Relaxed structures from a DFT study of Zn at the Σ9 (114)[1-10] symmetric tilt grain boundary in fcc Rh

They can include metastable forms and reference structures, such as a clean host or a free molecule. Learned potentials proposed many of the starting structures, and made any amorphous part.

A periodic cell (Rh215Zn), relaxed in r2SCAN with the first 32 atoms held:
216
Lattice="10.7498 0 0 5.3749 11.4019 0 0 0 24.5042" pbc="T T T"
Rh 3.359 2.843 0.064
Rh 6.047 2.843 0.064
Rh 8.734 2.843 0.064
Rh 11.422 2.843 0.064
Rh 6.047 10.683 0.658
Rh 8.734 10.683 0.658
Rh 11.422 10.683 0.658
Rh 14.109 10.683 0.658
Rh 3.359 6.33 1.08
Rh 6.047 6.33 1.08
Rh 8.734 6.33 1.08
Rh 11.422 6.33 1.08
Rh 2.016 1.375 1.727
Rh 4.703 1.375 1.727
Rh 7.39 1.375 1.727
Rh 10.078 1.375 1.727
Rh 3.359 7.076 22.777
Rh 6.047 7.076 22.777
Rh 8.734 7.076 22.777
Rh 11.422 7.076 22.777
Rh 2.016 0.629 23.424
Rh 4.703 0.629 23.424
Rh 7.39 0.629 23.424
Rh 10.078 0.629 23.424
Rh 4.703 4.982 23.847
Rh 7.39 4.982 23.847
Rh 10.078 4.982 23.847
Rh 12.766 4.982 23.847
Rh 4.703 8.544 24.44
Rh 7.39 8.544 24.44
Rh 10.078 8.544 24.44
Rh 12.766 8.544 24.44
Rh 2.014 4.121 2.226
Rh 4.702 4.123 2.226
Rh 7.389 4.122 2.227
Rh 10.076 4.121 2.226
Rh 6.046 8.624 2.24
Rh 8.733 8.625 2.239
Rh 11.421 8.625 2.24
Rh 14.108 8.625 2.239
Rh 6.047 11.062 3.198
Rh 8.734 11.064 3.199
Rh 11.422 11.063 3.199
Rh 14.109 11.064 3.198
Rh 4.703 6.621 3.374
Rh 7.391 6.621 3.374
Rh 10.078 6.622 3.373
Rh 12.766 6.622 3.373
Rh 3.36 2.269 3.846
Rh 6.047 2.269 3.847
Rh 8.734 2.27 3.846
Rh 11.421 2.266 3.846
Rh 4.702 9.166 4.442
Rh 7.39 9.166 4.442
Rh 10.077 9.167 4.443
Rh 12.766 9.167 4.443
Rh 11.421 4.724 4.65
Rh 3.358 4.727 4.66
Rh 6.046 4.726 4.657
Rh 8.734 4.727 4.66
Rh 2.016 0.382 5.328
Rh 4.703 0.382 5.328
Rh 7.391 0.382 5.328
Rh 10.078 0.382 5.328
Rh 6.046 7.227 5.626
Rh 8.733 7.228 5.627
Rh 11.422 7.223 5.625
Rh 14.11 7.228 5.627
Rh 2.014 2.851 6.132
Rh 4.701 2.853 6.133
Rh 7.392 2.854 6.133
Rh 10.08 2.851 6.132
Rh 6.047 9.882 6.624
Rh 8.732 9.881 6.624
Rh 11.421 9.881 6.623
Rh 14.11 9.881 6.624
Rh 4.703 5.327 6.931
Rh 7.39 5.327 6.931
Rh 10.073 5.321 6.92
Rh 12.77 5.321 6.92
Rh 0.672 0.981 7.602
Rh 3.361 0.977 7.606
Rh 6.047 0.98 7.602
Rh 8.733 0.977 7.606
Rh 4.703 7.94 7.809
Rh 7.391 7.94 7.809
Rh 10.083 7.938 7.808
Rh 12.761 7.938 7.808
Rh 3.356 3.439 8.414
Rh 6.047 3.438 8.414
Rh 8.738 3.439 8.413
Rh 11.422 3.445 8.437
Rh 7.39 10.484 8.877
Rh 10.079 10.487 8.875
Rh 12.764 10.487 8.875
Rh 15.453 10.483 8.877
Rh 11.422 6.05 9.047
Rh 3.359 6.048 9.064
Rh 6.047 6.044 9.06
Rh 8.734 6.048 9.064
Rh 2.016 1.585 10.029
Rh 4.705 1.581 10.029
Rh 7.391 1.581 10.028
Rh 10.08 1.585 10.028
Rh 6.048 8.484 10.008
Rh 8.738 8.481 10.014
Rh 11.422 8.473 9.996
Rh 14.107 8.481 10.014
Rh 4.701 4.325 10.533
Rh 7.393 4.325 10.533
Rh 10.073 4.351 10.543
Rh 12.77 4.352 10.543
Rh 6.047 10.774 11.172
Rh 8.735 10.788 11.161
Rh 11.422 10.762 11.174
Rh 14.108 10.789 11.161
Rh 3.395 6.427 11.603
Rh 6.047 6.429 11.605
Rh 8.698 6.427 11.603
Zn 11.421 6.425 11.613
Rh 3.355 2.855 12.192
Rh 6.046 2.852 12.186
Rh 8.737 2.855 12.192
Rh 11.421 2.857 12.186
Rh 10.078 8.545 12.309
Rh 12.764 8.544 12.31
Rh 4.696 8.574 12.312
Rh 7.396 8.574 12.312
Rh 2.016 0.714 12.91
Rh 4.705 0.712 12.913
Rh 7.387 0.712 12.913
Rh 10.076 0.714 12.91
Rh 4.704 5.06 13.337
Rh 7.389 5.061 13.337
Rh 10.073 5.078 13.327
Rh 12.77 5.078 13.327
Rh 6.046 10.024 13.982
Rh 8.738 10.023 13.977
Rh 11.421 10.009 13.973
Rh 14.104 10.023 13.977
Rh 2.013 2.77 14.49
Rh 4.704 2.769 14.493
Rh 7.39 2.769 14.493
Rh 10.081 2.77 14.49
Rh 6.047 7.277 14.47
Rh 8.726 7.277 14.479
Rh 11.422 7.272 14.466
Rh 14.119 7.277 14.479
Rh 2.018 0.333 15.449
Rh 10.076 0.333 15.449
Rh 4.705 0.335 15.45
Rh 7.388 0.335 15.45
Rh 3.36 4.774 15.625
Rh 6.047 4.776 15.629
Rh 8.734 4.774 15.625
Rh 11.421 4.784 15.604
Rh 4.702 9.133 16.094
Rh 7.393 9.133 16.094
Rh 10.079 9.13 16.094
Rh 12.765 9.13 16.094
Rh 3.358 2.231 16.696
Rh 6.047 2.233 16.697
Rh 8.735 2.231 16.696
Rh 11.422 2.234 16.694
Rh 4.701 6.675 16.901
Rh 7.391 6.675 16.901
Rh 10.077 6.671 16.899
Rh 12.764 6.671 16.899
Rh 6.046 11.022 17.58
Rh 8.733 11.02 17.581
Rh 11.421 11.019 17.58
Rh 14.108 11.02 17.581
Rh 2.014 4.174 17.875
Rh 4.7 4.176 17.875
Rh 7.393 4.176 17.875
Rh 10.08 4.174 17.875
Rh 6.047 8.548 18.374
Rh 8.735 8.548 18.376
Rh 11.421 8.547 18.377
Rh 14.108 8.548 18.376
Rh 2.015 1.521 18.879
Rh 4.702 1.52 18.879
Rh 7.39 1.52 18.879
Rh 10.077 1.521 18.879
Rh 3.359 6.076 19.176
Rh 6.047 6.076 19.175
Rh 8.735 6.076 19.176
Rh 11.422 6.076 19.175
Rh 7.391 10.423 19.853
Rh 10.078 10.424 19.854
Rh 12.766 10.424 19.854
Rh 15.453 10.423 19.853
Rh 3.359 3.462 20.06
Rh 6.046 3.463 20.058
Rh 8.734 3.463 20.06
Rh 11.421 3.462 20.059
Rh 4.702 7.965 20.659
Rh 7.389 7.965 20.658
Rh 10.077 7.966 20.66
Rh 12.764 7.966 20.66
Rh 0.671 0.918 21.13
Rh 3.359 0.918 21.132
Rh 6.046 0.918 21.13
Rh 8.734 0.918 21.132
Rh 4.702 5.36 21.307
Rh 7.39 5.36 21.307
Rh 10.078 5.36 21.307
Rh 12.764 5.36 21.306
Rh 2.015 2.922 22.264
Rh 4.702 2.922 22.264
Rh 7.39 2.922 22.264
Rh 10.077 2.922 22.265
Rh 6.046 9.821 22.28
Rh 8.733 9.821 22.281
Rh 11.42 9.822 22.28
Rh 14.108 9.821 22.282

A periodic cell (Rh215Zn), relaxed in r2SCAN with the first 32 atoms held:
216
Lattice="10.7498 0 0 5.3749 11.4019 0 0 0 24.5042" pbc="T T T"
Rh 3.359 2.843 0.064
Rh 6.047 2.843 0.064
Rh 8.734 2.843 0.064
Rh 11.422 2.843 0.064
Rh 6.047 10.683 0.658
Rh 8.734 10.683 0.658
Rh 11.422 10.683 0.658
Rh 14.109 10.683 0.658
Rh 3.359 6.33 1.08
Rh 6.047 6.33 1.08
Rh 8.734 6.33 1.08
Rh 11.422 6.33 1.08
Rh 2.016 1.375 1.727
Rh 4.703 1.375 1.727
Rh 7.39 1.375 1.727
Rh 10.078 1.375 1.727
Rh 3.359 7.076 22.777
Rh 6.047 7.076 22.777
Rh 8.734 7.076 22.777
Rh 11.422 7.076 22.777
Rh 2.016 0.629 23.424
Rh 4.703 0.629 23.424
Rh 7.39 0.629 23.424
Rh 10.078 0.629 23.424
Rh 4.703 4.982 23.847
Rh 7.39 4.982 23.847
Rh 10.078 4.982 23.847
Rh 12.766 4.982 23.847
Rh 4.703 8.544 24.44
Rh 7.39 8.544 24.44
Rh 10.078 8.544 24.44
Rh 12.766 8.544 24.44
Rh 2.014 4.12 2.223
Rh 4.699 4.123 2.24
Rh 7.393 4.123 2.239
Rh 10.079 4.12 2.222
Rh 6.046 8.626 2.24
Rh 8.735 8.624 2.24
Rh 11.421 8.624 2.24
Rh 14.107 8.624 2.24
Rh 6.047 11.062 3.2
Rh 8.735 11.06 3.198
Rh 11.422 11.061 3.198
Rh 14.109 11.06 3.198
Rh 4.704 6.627 3.373
Rh 7.39 6.627 3.373
Rh 10.08 6.619 3.376
Rh 12.764 6.619 3.376
Rh 3.357 2.258 3.848
Rh 6.047 2.264 3.845
Rh 8.736 2.258 3.847
Rh 11.421 2.265 3.847
Rh 4.703 9.164 4.445
Rh 7.39 9.164 4.445
Rh 10.079 9.161 4.445
Rh 12.764 9.161 4.445
Rh 3.365 4.72 4.634
Rh 6.046 4.724 4.644
Rh 8.727 4.72 4.635
Rh 11.421 4.72 4.659
Rh 2.021 0.369 5.332
Rh 4.706 0.376 5.329
Rh 7.388 0.376 5.33
Rh 10.073 0.37 5.332
Rh 6.047 7.224 5.628
Rh 8.737 7.221 5.629
Rh 11.421 7.223 5.64
Rh 14.106 7.221 5.629
Rh 2.014 2.846 6.131
Rh 4.704 2.85 6.126
Rh 7.39 2.849 6.127
Rh 10.08 2.847 6.13
Rh 6.047 9.888 6.63
Rh 8.737 9.877 6.628
Rh 11.422 9.869 6.633
Rh 14.107 9.877 6.628
Rh 4.702 5.322 6.916
Rh 7.39 5.321 6.915
Rh 10.078 5.316 6.917
Rh 12.765 5.316 6.917
Rh 0.672 0.976 7.605
Rh 3.36 0.98 7.603
Rh 6.047 0.971 7.603
Rh 8.734 0.98 7.603
Rh 4.701 7.94 7.806
Rh 7.393 7.94 7.806
Rh 10.076 7.925 7.821
Rh 12.767 7.924 7.821
Rh 3.352 3.442 8.406
Rh 6.047 3.433 8.408
Rh 8.742 3.442 8.406
Rh 11.422 3.442 8.416
Rh 7.394 10.48 8.879
Rh 10.08 10.475 8.883
Rh 12.763 10.475 8.883
Rh 15.449 10.48 8.879
Rh 3.39 6.033 9.048
Rh 8.703 6.033 9.048
Zn 11.422 6.04 9.048
Rh 6.047 6.043 9.053
Rh 2.019 1.583 10.03
Rh 4.705 1.584 10.025
Rh 7.391 1.584 10.025
Rh 10.077 1.583 10.029
Rh 6.048 8.482 10.013
Rh 8.739 8.472 10.013
Rh 11.422 8.479 10.023
Rh 14.106 8.472 10.013
Rh 4.703 4.324 10.531
Rh 7.391 4.324 10.531
Rh 10.069 4.343 10.526
Rh 12.775 4.343 10.526
Rh 6.047 10.779 11.169
Rh 8.734 10.774 11.171
Rh 11.422 10.767 11.186
Rh 14.109 10.774 11.171
Rh 3.357 6.42 11.591
Rh 6.047 6.422 11.596
Rh 8.737 6.42 11.591
Rh 11.422 6.421 11.582
Rh 3.358 2.856 12.185
Rh 6.046 2.856 12.191
Rh 8.734 2.856 12.185
Rh 11.421 2.862 12.179
Rh 4.702 8.558 12.315
Rh 7.391 8.558 12.315
Rh 10.08 8.555 12.325
Rh 12.762 8.555 12.325
Rh 2.015 0.721 12.908
Rh 4.699 0.723 12.908
Rh 7.393 0.723 12.908
Rh 10.077 0.721 12.907
Rh 4.703 5.079 13.333
Rh 7.392 5.078 13.333
Rh 10.081 5.077 13.326
Rh 12.763 5.077 13.326
Rh 6.046 10.029 13.976
Rh 8.731 10.028 13.979
Rh 11.421 10.027 13.978
Rh 14.111 10.029 13.979
Rh 2.013 2.784 14.487
Rh 4.701 2.781 14.489
Rh 7.393 2.781 14.489
Rh 10.081 2.784 14.487
Rh 6.047 7.281 14.479
Rh 8.736 7.285 14.477
Rh 11.422 7.281 14.492
Rh 14.109 7.285 14.477
Rh 2.015 0.342 15.447
Rh 4.703 0.344 15.447
Rh 7.391 0.344 15.447
Rh 10.078 0.342 15.447
Rh 3.36 4.784 15.625
Rh 6.047 4.782 15.624
Rh 8.735 4.784 15.625
Rh 11.422 4.785 15.624
Rh 4.704 9.137 16.096
Rh 7.391 9.137 16.096
Rh 10.078 9.14 16.097
Rh 12.766 9.14 16.097
Rh 3.358 2.239 16.694
Rh 6.047 2.24 16.694
Rh 8.735 2.239 16.694
Rh 11.422 2.239 16.693
Rh 4.703 6.679 16.903
Rh 7.39 6.679 16.903
Rh 10.077 6.68 16.902
Rh 12.765 6.68 16.902
Rh 6.046 11.025 17.578
Rh 8.734 11.026 17.578
Rh 11.421 11.026 17.578
Rh 14.108 11.026 17.578
Rh 2.016 4.18 17.877
Rh 4.703 4.18 17.877
Rh 7.391 4.18 17.877
Rh 10.079 4.18 17.877
Rh 6.047 8.553 18.378
Rh 8.734 8.553 18.378
Rh 11.421 8.554 18.378
Rh 14.109 8.553 18.378
Rh 2.014 1.525 18.877
Rh 4.702 1.525 18.877
Rh 7.391 1.525 18.877
Rh 10.078 1.525 18.877
Rh 3.36 6.081 19.177
Rh 6.047 6.081 19.177
Rh 8.735 6.081 19.177
Rh 11.422 6.081 19.177
Rh 7.391 10.427 19.852
Rh 10.079 10.427 19.853
Rh 12.766 10.427 19.853
Rh 15.453 10.427 19.852
Rh 3.359 3.466 20.06
Rh 6.046 3.466 20.059
Rh 8.734 3.466 20.06
Rh 11.421 3.466 20.061
Rh 4.702 7.969 20.66
Rh 7.389 7.969 20.66
Rh 10.077 7.969 20.66
Rh 12.764 7.969 20.66
Rh 0.671 0.921 21.13
Rh 3.359 0.921 21.13
Rh 6.046 0.921 21.13
Rh 8.734 0.921 21.13
Rh 4.703 5.362 21.307
Rh 7.39 5.362 21.307
Rh 10.078 5.362 21.307
Rh 12.765 5.362 21.307
Rh 2.015 2.924 22.264
Rh 4.702 2.924 22.264
Rh 7.39 2.924 22.264
Rh 10.077 2.924 22.264
Rh 6.046 9.823 22.28
Rh 8.733 9.823 22.281
Rh 11.421 9.823 22.279
Rh 14.108 9.823 22.281

A periodic cell (Rh215Zn), relaxed in r2SCAN with the first 32 atoms held:
216
Lattice="10.7498 0 0 5.3749 11.4019 0 0 0 24.5042" pbc="T T T"
Rh 3.359 2.843 0.064
Rh 6.047 2.843 0.064
Rh 8.734 2.843 0.064
Rh 11.422 2.843 0.064
Rh 6.047 10.683 0.658
Rh 8.734 10.683 0.658
Rh 11.422 10.683 0.658
Rh 14.109 10.683 0.658
Rh 3.359 6.33 1.08
Rh 6.047 6.33 1.08
Rh 8.734 6.33 1.08
Rh 11.422 6.33 1.08
Rh 2.016 1.375 1.727
Rh 4.703 1.375 1.727
Rh 7.39 1.375 1.727
Rh 10.078 1.375 1.727
Rh 3.359 7.076 22.777
Rh 6.047 7.076 22.777
Rh 8.734 7.076 22.777
Rh 11.422 7.076 22.777
Rh 2.016 0.629 23.424
Rh 4.703 0.629 23.424
Rh 7.39 0.629 23.424
Rh 10.078 0.629 23.424
Rh 4.703 4.982 23.847
Rh 7.39 4.982 23.847
Rh 10.078 4.982 23.847
Rh 12.766 4.982 23.847
Rh 4.703 8.544 24.44
Rh 7.39 8.544 24.44
Rh 10.078 8.544 24.44
Rh 12.766 8.544 24.44
Rh 2.015 4.121 2.225
Rh 4.702 4.122 2.225
Rh 7.39 4.123 2.221
Rh 10.077 4.122 2.226
Rh 6.046 8.624 2.24
Rh 8.733 8.624 2.24
Rh 11.421 8.625 2.24
Rh 14.107 8.625 2.24
Rh 6.046 11.06 3.197
Rh 8.735 11.06 3.197
Rh 11.421 11.064 3.201
Rh 14.11 11.064 3.2
Rh 4.702 6.622 3.373
Rh 7.39 6.623 3.373
Rh 10.079 6.622 3.372
Rh 12.765 6.621 3.374
Rh 3.359 2.265 3.844
Rh 6.048 2.269 3.84
Rh 8.733 2.269 3.84
Rh 11.422 2.265 3.844
Rh 4.704 9.164 4.444
Rh 7.39 9.163 4.448
Rh 10.076 9.164 4.444
Rh 12.765 9.166 4.447
Rh 6.047 4.725 4.646
Rh 8.732 4.725 4.646
Rh 3.358 4.724 4.652
Rh 11.421 4.724 4.651
Rh 2.016 0.374 5.325
Rh 4.709 0.375 5.322
Rh 7.391 0.376 5.328
Rh 10.072 0.376 5.322
Rh 6.043 7.219 5.626
Rh 8.738 7.219 5.626
Rh 11.423 7.226 5.627
Rh 14.108 7.226 5.627
Rh 2.015 2.846 6.132
Rh 4.707 2.85 6.122
Rh 7.39 2.851 6.129
Rh 10.074 2.851 6.122
Rh 6.048 9.877 6.63
Rh 8.733 9.877 6.63
Rh 11.42 9.877 6.632
Rh 14.11 9.877 6.632
Rh 4.705 5.326 6.92
Rh 7.39 5.324 6.923
Rh 10.076 5.326 6.919
Rh 12.765 5.321 6.926
Rh 0.67 0.975 7.587
Rh 3.362 0.975 7.587
Rh 6.045 0.976 7.599
Rh 8.737 0.975 7.599
Rh 4.706 7.938 7.813
Rh 7.391 7.928 7.81
Rh 10.076 7.939 7.813
Rh 12.766 7.933 7.812
Rh 3.359 3.432 8.398
Rh 6.041 3.43 8.405
Rh 8.739 3.43 8.404
Rh 11.421 3.432 8.398
Rh 7.391 10.488 8.881
Rh 10.071 10.489 8.886
Rh 12.765 10.487 8.885
Rh 15.46 10.489 8.886
Rh 3.359 6.039 9.055
Rh 6.045 6.034 9.052
Rh 8.735 6.034 9.052
Rh 11.421 6.039 9.055
Zn 2.016 1.571 10.039
Rh 7.392 1.576 10.027
Rh 6.049 8.476 10.017
Rh 8.734 8.476 10.017
Rh 11.421 8.48 10.015
Rh 14.112 8.48 10.015
Rh 4.684 1.574 10.056
Rh 10.099 1.574 10.056
Rh 4.696 4.315 10.52
Rh 7.391 4.312 10.518
Rh 10.085 4.314 10.519
Rh 12.766 4.314 10.519
Rh 6.046 10.757 11.191
Rh 8.735 10.756 11.192
Rh 11.42 10.765 11.182
Rh 14.111 10.764 11.182
Rh 3.36 6.413 11.593
Rh 6.048 6.408 11.586
Rh 8.732 6.408 11.586
Rh 11.42 6.413 11.593
Rh 3.358 2.867 12.203
Rh 6.043 2.868 12.198
Rh 8.737 2.867 12.198
Rh 11.422 2.866 12.203
Rh 4.698 8.537 12.327
Rh 7.39 8.538 12.325
Rh 10.082 8.537 12.327
Rh 12.765 8.551 12.319
Rh 2.015 0.717 12.906
Rh 4.703 0.724 12.911
Rh 7.39 0.727 12.903
Rh 10.076 0.724 12.911
Rh 4.707 5.087 13.343
Rh 7.391 5.08 13.339
Rh 10.074 5.087 13.344
Rh 12.765 5.07 13.331
Rh 6.045 10.028 13.974
Rh 8.735 10.028 13.974
Rh 11.421 10.033 13.974
Rh 14.108 10.033 13.974
Rh 2.016 2.78 14.495
Rh 4.704 2.784 14.499
Rh 7.39 2.784 14.495
Rh 10.078 2.784 14.499
Rh 6.048 7.281 14.489
Rh 8.734 7.281 14.489
Rh 11.422 7.287 14.484
Rh 14.11 7.287 14.484
Rh 4.703 0.343 15.45
Rh 7.391 0.343 15.447
Rh 10.078 0.343 15.45
Rh 2.016 0.338 15.454
Rh 3.357 4.784 15.63
Rh 6.047 4.784 15.633
Rh 8.734 4.783 15.633
Rh 11.424 4.784 15.63
Rh 4.703 9.139 16.097
Rh 7.391 9.137 16.094
Rh 10.08 9.139 16.097
Rh 12.766 9.14 16.095
Rh 3.359 2.238 16.699
Rh 6.046 2.239 16.696
Rh 8.735 2.239 16.696
Rh 11.422 2.238 16.699
Rh 4.701 6.68 16.906
Rh 7.39 6.68 16.908
Rh 10.078 6.68 16.906
Rh 12.764 6.681 16.904
Rh 6.045 11.026 17.579
Rh 8.734 11.025 17.579
Rh 11.422 11.026 17.58
Rh 14.108 11.026 17.58
Rh 2.016 4.18 17.881
Rh 4.703 4.18 17.881
Rh 7.391 4.178 17.883
Rh 10.078 4.18 17.881
Rh 6.046 8.554 18.379
Rh 8.734 8.554 18.379
Rh 11.422 8.554 18.38
Rh 14.109 8.554 18.38
Rh 2.015 1.524 18.881
Rh 4.703 1.524 18.881
Rh 7.39 1.525 18.879
Rh 10.076 1.524 18.881
Rh 3.36 6.082 19.179
Rh 6.047 6.081 19.179
Rh 8.734 6.081 19.179
Rh 11.421 6.082 19.179
Rh 7.391 10.427 19.853
Rh 10.078 10.427 19.854
Rh 12.766 10.428 19.854
Rh 15.454 10.427 19.854
Rh 3.359 3.465 20.062
Rh 6.046 3.465 20.063
Rh 8.734 3.465 20.063
Rh 11.421 3.465 20.062
Rh 4.702 7.969 20.661
Rh 7.389 7.969 20.661
Rh 10.077 7.969 20.661
Rh 12.764 7.969 20.661
Rh 0.671 0.92 21.132
Rh 3.358 0.92 21.132
Rh 6.046 0.92 21.132
Rh 8.734 0.92 21.132
Rh 4.702 5.362 21.308
Rh 7.39 5.361 21.308
Rh 10.078 5.361 21.308
Rh 12.765 5.361 21.308
Rh 2.015 2.923 22.265
Rh 4.702 2.924 22.266
Rh 7.39 2.923 22.265
Rh 10.077 2.924 22.266
Rh 6.046 9.822 22.281
Rh 8.733 9.822 22.281
Rh 11.421 9.823 22.281
Rh 14.108 9.822 22.281

A periodic cell (Rh215Zn), relaxed in r2SCAN with the first 32 atoms held:
216
Lattice="10.7498 0 0 5.3749 11.4019 0 0 0 24.5042" pbc="T T T"
Rh 3.359 2.843 0.064
Rh 6.047 2.843 0.064
Rh 8.734 2.843 0.064
Rh 11.422 2.843 0.064
Rh 6.047 10.683 0.658
Rh 8.734 10.683 0.658
Rh 11.422 10.683 0.658
Rh 14.109 10.683 0.658
Rh 3.359 6.33 1.08
Rh 6.047 6.33 1.08
Rh 8.734 6.33 1.08
Rh 11.422 6.33 1.08
Rh 2.016 1.375 1.727
Rh 4.703 1.375 1.727
Rh 7.39 1.375 1.727
Rh 10.078 1.375 1.727
Rh 3.359 7.076 22.777
Rh 6.047 7.076 22.777
Rh 8.734 7.076 22.777
Rh 11.422 7.076 22.777
Rh 2.016 0.629 23.424
Rh 4.703 0.629 23.424
Rh 7.39 0.629 23.424
Rh 10.078 0.629 23.424
Rh 4.703 4.982 23.847
Rh 7.39 4.982 23.847
Rh 10.078 4.982 23.847
Rh 12.766 4.982 23.847
Rh 4.703 8.544 24.44
Rh 7.39 8.544 24.44
Rh 10.078 8.544 24.44
Rh 12.766 8.544 24.44
Rh 2.013 4.121 2.228
Rh 4.701 4.124 2.228
Rh 7.389 4.123 2.228
Rh 10.077 4.122 2.227
Rh 6.046 8.624 2.24
Rh 8.734 8.625 2.239
Rh 11.421 8.625 2.24
Rh 14.107 8.626 2.239
Rh 6.047 11.063 3.197
Rh 8.735 11.062 3.198
Rh 11.422 11.063 3.199
Rh 14.109 11.062 3.198
Rh 4.7 6.625 3.381
Rh 7.393 6.625 3.381
Rh 10.078 6.622 3.372
Rh 12.764 6.622 3.372
Rh 3.359 2.267 3.844
Rh 6.047 2.269 3.844
Rh 8.734 2.267 3.843
Rh 11.422 2.27 3.845
Rh 4.703 9.169 4.444
Rh 7.389 9.169 4.443
Rh 10.078 9.166 4.446
Rh 12.765 9.166 4.446
Rh 3.358 4.724 4.648
Rh 8.734 4.724 4.649
Rh 6.046 4.726 4.654
Rh 11.421 4.729 4.658
Rh 2.014 0.38 5.325
Rh 4.704 0.378 5.33
Rh 7.389 0.378 5.33
Rh 10.08 0.381 5.325
Rh 6.047 7.223 5.624
Rh 8.732 7.224 5.623
Rh 11.422 7.226 5.634
Rh 14.111 7.224 5.623
Rh 2.02 2.85 6.131
Rh 4.705 2.854 6.126
Rh 7.389 2.855 6.126
Rh 10.074 2.85 6.131
Rh 6.046 9.88 6.627
Rh 8.734 9.882 6.628
Rh 11.421 9.873 6.632
Rh 14.109 9.882 6.627
Rh 4.7 5.326 6.929
Rh 7.393 5.326 6.929
Rh 10.079 5.329 6.931
Rh 12.763 5.328 6.931
Rh 0.672 0.989 7.604
Rh 3.356 0.987 7.591
Rh 6.047 0.976 7.607
Rh 8.738 0.988 7.591
Rh 4.701 7.94 7.807
Rh 7.393 7.94 7.807
Rh 10.073 7.94 7.814
Rh 12.77 7.941 7.815
Rh 3.361 3.442 8.41
Rh 6.047 3.433 8.412
Rh 8.733 3.442 8.41
Rh 11.422 3.444 8.407
Rh 7.391 10.489 8.873
Rh 10.073 10.489 8.873
Rh 12.769 10.489 8.872
Rh 15.451 10.489 8.873
Rh 6.046 6.04 9.056
Rh 11.421 6.04 9.068
Rh 3.356 6.051 9.062
Rh 8.737 6.051 9.061
Rh 2.017 1.583 10.023
Rh 4.705 1.577 10.031
Rh 7.39 1.577 10.03
Rh 10.079 1.583 10.023
Rh 6.047 8.478 10.011
Rh 8.714 8.49 10.015
Zn 11.422 8.475 10.003
Rh 14.13 8.49 10.015
Rh 4.705 4.325 10.53
Rh 7.389 4.325 10.53
Rh 10.079 4.324 10.536
Rh 12.764 4.324 10.536
Rh 6.046 10.779 11.165
Rh 8.736 10.778 11.166
Rh 11.421 10.776 11.151
Rh 14.106 10.778 11.165
Rh 3.356 6.419 11.595
Rh 6.046 6.421 11.596
Rh 8.736 6.419 11.595
Rh 11.421 6.412 11.595
Rh 3.361 2.85 12.189
Rh 6.046 2.849 12.19
Rh 8.731 2.849 12.189
Rh 11.421 2.85 12.191
Rh 4.696 8.555 12.32
Rh 7.396 8.554 12.32
Rh 10.079 8.561 12.289
Rh 12.762 8.562 12.288
Rh 2.016 0.712 12.909
Rh 4.705 0.711 12.915
Rh 7.387 0.711 12.916
Rh 10.076 0.711 12.909
Rh 4.703 5.07 13.33
Rh 7.39 5.071 13.331
Rh 10.074 5.072 13.343
Rh 12.769 5.072 13.343
Rh 6.046 10.022 13.977
Rh 8.734 10.022 13.978
Rh 11.421 10.017 13.955
Rh 14.107 10.022 13.978
Rh 11.422 7.28 14.449
Rh 2.016 2.772 14.491
Rh 4.703 2.775 14.492
Rh 7.39 2.775 14.492
Rh 10.077 2.772 14.491
Rh 6.047 7.278 14.472
Rh 8.733 7.275 14.485
Rh 14.11 7.274 14.486
Rh 2.017 0.334 15.447
Rh 4.705 0.335 15.449
Rh 7.389 0.335 15.449
Rh 10.076 0.334 15.447
Rh 3.358 4.776 15.624
Rh 6.047 4.778 15.625
Rh 8.735 4.776 15.624
Rh 11.422 4.778 15.625
Rh 4.703 9.131 16.095
Rh 7.391 9.131 16.095
Rh 10.082 9.132 16.093
Rh 12.762 9.132 16.093
Rh 3.359 2.232 16.695
Rh 6.047 2.233 16.695
Rh 8.734 2.232 16.695
Rh 11.421 2.231 16.695
Rh 4.702 6.673 16.901
Rh 7.39 6.674 16.9
Rh 10.078 6.675 16.903
Rh 12.763 6.674 16.903
Rh 6.046 11.021 17.578
Rh 8.734 11.02 17.579
Rh 11.421 11.02 17.578
Rh 14.108 11.02 17.579
Rh 2.015 4.173 17.877
Rh 4.702 4.175 17.877
Rh 7.391 4.175 17.877
Rh 10.078 4.173 17.877
Rh 6.047 8.548 18.376
Rh 8.735 8.549 18.377
Rh 11.421 8.548 18.377
Rh 14.108 8.549 18.376
Rh 2.015 1.52 18.879
Rh 4.702 1.52 18.878
Rh 7.39 1.52 18.878
Rh 10.077 1.52 18.879
Rh 3.359 6.077 19.175
Rh 6.047 6.076 19.176
Rh 8.734 6.077 19.175
Rh 11.422 6.077 19.177
Rh 7.39 10.424 19.853
Rh 10.078 10.424 19.854
Rh 12.765 10.424 19.854
Rh 15.454 10.424 19.853
Rh 3.359 3.462 20.06
Rh 6.046 3.462 20.061
Rh 8.733 3.462 20.061
Rh 11.421 3.463 20.06
Rh 4.702 7.966 20.658
Rh 7.389 7.966 20.658
Rh 10.077 7.966 20.659
Rh 12.764 7.966 20.66
Rh 0.671 0.918 21.132
Rh 3.358 0.918 21.131
Rh 6.046 0.918 21.131
Rh 8.734 0.918 21.131
Rh 4.702 5.36 21.307
Rh 7.39 5.36 21.307
Rh 10.077 5.36 21.307
Rh 12.765 5.36 21.307
Rh 2.015 2.922 22.264
Rh 4.702 2.923 22.264
Rh 7.39 2.922 22.264
Rh 10.077 2.922 22.265
Rh 6.045 9.82 22.283
Rh 8.732 9.821 22.279
Rh 11.42 9.822 22.284
Rh 14.108 9.821 22.279
